Calculated properties

Compound; Symmetry; Theory; Remark; Density [g/cm³]; measured
Ca2NiPt3Sn4; No. 115; r2SCAN; -; 9.13; -
K3CuF7; P4/mbm; r2SCAN; elastically unstable; 3.16; -
Al2SnO(BO3)2; R32; r2SCAN; -; 3.05; -
Sr3Fe2MoO9; No. 12; r²SCAN+U; -; 5.56; -
CoMnTe6; R-3; r2SCAN; -; 6.93; -
La2Pt3CuAs4; No. 115; r2SCAN; -; 10.4; -
AuS; No. 15; r2SCAN; -; 9.37; -
BaIn6Bi4; P-6m2; r²SCAN+rVV10; elastically unstable; 7.78; -
Mg2SnNb2O8; No. 15; r2SCAN; -; 4.93; -
SiO2; Cmcm; r2SCAN; -; 1.83; SiO2 (hexagonal quartz-like): density = 2.65 g/cm³
Ag2InF6; P42/mnm; r2SCAN; -; 5.42; -
AgMn(SeO4)2; No. 12; r2SCAN; -; 4.62; -
Mg3Zr2Ti2; No. 65; r2SCAN; -; 3.89; -
MgMnO4; C2221; r²SCAN+U; -; 3.33; -
CaAu2GeS4; No. 23; r²SCAN+rVV10; elastically unstable; 5.72; -
Li10N3Br; No. 187; r2SCAN; -; 1.76; -
dittmarite-type NH4NiPO4·H2O; -; r²SCAN+U+rVV10; -; 2.77; density = 2.7 g/cm³ (orthorhombic)
In3(BF4)2; No. 166; r2SCAN; elastically unstable; 3.83; -
Y3Ir4Ge13; No. 223; r2SCAN; -; 9.06; -
Sr3IrAu; No. 12; r2SCAN; -; 6.49; -
Rb2MoCl6; No. 166; r²SCAN+U+rVV10; -; 3.27; -
Zr6IrSn; No. 200; r2SCAN; -; 8.51; -
La2NiPd4Sb3; No. 115; r2SCAN; -; 8.67; -
CuAu2Zn; I4/mmm; r2SCAN; -; 14.5; -